Computed values

| Formula | Symmetry | Theory | Lowest optical phonon frequency at Γ (imaginary shown as negative) [cm-1] | one-third of the trace of the high-frequency dielectric tensor | Directionally averaged long-wavelength refractive index |
|---|---|---|---|---|---|
| La2HfO5 | C2/c | r²SCAN | 85.84 | 4.311 | 2.076 |